DFT results

1. Li2YBiTe4 (P2/m): HSE06 hybrid DFT min. optical phonon freq. at Γ (imag. as negative) 30.78 cm-1
2. ordered MgGe0.5Si0.5As2 (I-4): DFT (PBEsol) min. optical phonon freq. at Γ (imag. as negative) 66.97 cm-1
3. Y6MoO12 (R-3): DFT (PBEsol) min. optical phonon freq. at Γ (imag. as negative) 108.8 cm-1, mean electronic dielectric constant ε∞ 4.917, isotropically averaged refractive index n(λ → ∞) 2.217, refractive index difference ne − no -0.061
4. Ti4Si2CN (P-3m1): PET-OMat-S (machine-learned potential) min. optical phonon freq. at Γ (imag. as negative) 118.3 cm-1
5. ScHfN (P-6m2): PET-OMAD-S (machine-learned potential) min. optical phonon freq. at Γ (imag. as negative) 44.88 cm-1
6. MgRuPdIn (F-43m), -1.6% biaxial strain in the (111) plane: HSE06 hybrid DFT min. optical phonon freq. at Γ (imag. as negative) 164.9 cm-1
7. ordered InSi0.25Ge0.75P (Cm): DFT (PBEsol) min. optical phonon freq. at Γ (imag. as negative) 46.04 cm-1
8. VPt2Al (Fm-3m): SevenNet-0 (machine-learned potential) min. optical phonon freq. at Γ (imag. as negative) 24.58 cm-1